Computed values

r²SCAN predicts that the Ta-Ir-Ga compound Ta3Ir4Ga (P2/m) has a density of 18.55 g cm⁻³, an E_compound − E_competing phases of 82 meV/atom, an atomization energy per atom of 7.48 eV/atom and an electronic density of states at the Fermi level N(E_F) of 0.52 per eV per atom. r²SCAN predicts that Sr3Lu2Si3O12 (Ia-3d) has a density of 5.69 g cm⁻³, an E_compound − E_competing phases of 0 meV/atom and an atomization energy per atom of 6.53 eV/atom. r²SCAN gives NiTi8O18 (nickel titanium oxide) (C2/m) a density of 4.01 g cm⁻³, an E_compound − E_competing phases of 45 meV/atom and an atomization energy per atom of 6.47 eV/atom. r²SCAN gives SrSnTe2 (strontium tin telluride) (P-3m1) a density of 5.45 g cm⁻³, an E_compound − E_competing phases of 30 meV/atom and an atomization energy per atom of 3.52 eV/atom. r²SCAN gives Y5Zr3N8 (yttrium zirconium nitride) (R-3m) a density of 6.39 g cm⁻³, an E_compound − E_competing phases of 4 meV/atom, an atomization energy per atom of 6.72 eV/atom and an electronic density of states at the Fermi level N(E_F) of 0.21 per eV per atom. r²SCAN predicts that LiHgAl3Si3O12 (P-1) has a density of 3.61 g cm⁻³ and an atomization energy per atom of 5.84 eV/atom. r²SCAN gives LaRh2Si (lanthanum rhodium silicide) (Cmcm) a density of 8.21 g cm⁻³, an E_compound − E_competing phases of -31 meV/atom, an atomization energy per atom of 5.93 eV/atom and an electronic density of states at the Fermi level N(E_F) of 0.40 per eV per atom. r²SCAN+rVV10 gives PbZn4SnO4 (lead zinc tin oxide) (P1) a density of 7.07 g cm⁻³, an E_compound − E_competing phases of 100 meV/atom, an atomization energy per atom of 3.70 eV/atom and an electronic density of states at the Fermi level N(E_F) of 0.12 per eV per atom. r²SCAN gives Co4Ge3As (Pmn21) a density of 8.42 g cm⁻³, an E_compound − E_competing phases of 19 meV/atom, an atomization energy per atom of 4.29 eV/atom and an electronic density of states at the Fermi level N(E_F) of 0.19 per eV per atom. r²SCAN predicts that HfFeCo2 (P4/mmm) has a density of 10.65 g cm⁻³, an E_compound − E_competing phases of 84 meV/atom, an atomization energy per atom of 5.35 eV/atom and an electronic density of states at the Fermi level N(E_F) of 0.30 per eV per atom. r²SCAN gives Sc3MgB4H (P3m1) a density of 3.10 g cm⁻³, an E_compound − E_competing phases of 59 meV/atom, an atomization energy per atom of 5.22 eV/atom and an electronic density of states at the Fermi level N(E_F) of 0.35 per eV per atom. r²SCAN+rVV10 predicts that Cs5BiTaO3 (cesium bismuth tantalum oxide) (Cmc21) has a density of 4.26 g cm⁻³, an E_compound − E_competing phases of 148 meV/atom, an atomization energy per atom of 3.88 eV/atom and an electronic density of states at the Fermi level N(E_F) of 0.29 per eV per atom. r²SCAN gives TiV2Tc2 (R-3m) a density of 8.17 g cm⁻³, an E_compound − E_competing phases of 53 meV/atom, an atomization energy per atom of 5.74 eV/atom and an electronic density of states at the Fermi level N(E_F) of 0.54 per eV per atom. r²SCAN+rVV10 gives MgTi2O2(PO4)2 (P21/c) a density of 3.32 g cm⁻³, an E_compound − E_competing phases of -9 meV/atom and an atomization energy per atom of 6.11 eV/atom. vdW-DF-cx predicts that PaTe3 (protactinium telluride) (P21/m) has a density of 8.25 g cm⁻³, an E_compound − E_competing phases of -41 meV/atom and an electronic density of states at the Fermi level N(E_F) of 0.81 per eV per atom. r²SCAN+rVV10 gives KSr4Ti2Ta6Ru16Sn8 (I4/mmm) a density of 9.20 g cm⁻³ and an E_compound − E_competing phases of 45 meV/atom.